First-principles data

Calculations on a pair of neutral Al and Mn atoms in vacuum (lowest state found, E(AB) − E(A) − E(B)) with scalar-relativistic MP2 (remark: not checked against measurements) yield an interaction energy (2 Å apart) of 1.829 eV and an interaction energy (2.2 Å apart) of 0.748 eV.